DFT results

r2SCAN gives an O atom (bonded to 2 In and 2 Zn; 3.97 Å from the defect) at interstitial H (charge -1; as a hydroxyl; nearest metals Ga at 2.4 Å, In at 2.5 Å, Zn at 2.6 Å, In at 2.7 Å and Zn at 2.7 Å) in amorphous InGaZnO4 (cooled at 270 K/ps) (remark: such values missed their lab check; a learned potential made the glass; it may ionize in a larger cell; metals trap two of the electrons, and in HSE06 such forms are almost never as stable as charge +1; includes a lasting rearrangement of the glass) a quadrupole coupling C_Q of ¹⁷O of 2.57 MHz and a field-gradient asymmetry η of 0.58.